First-principles data

| Formula | Symmetry | Method | C33 [GPa] | C44 [GPa] | Poisson's ratio (Hill) | Polycrystalline longitudinal sound velocity [km s⁻¹] | Polycrystalline transverse sound velocity [km s⁻¹] | Debye temperature from elastic constants [K] |
|---|---|---|---|---|---|---|---|---|
| Al4ThC4 | No. 87 | r2SCAN meta-GGA | 400.2 | 102.7 | 0.230 | 7.522 | 4.452 | 632.4 |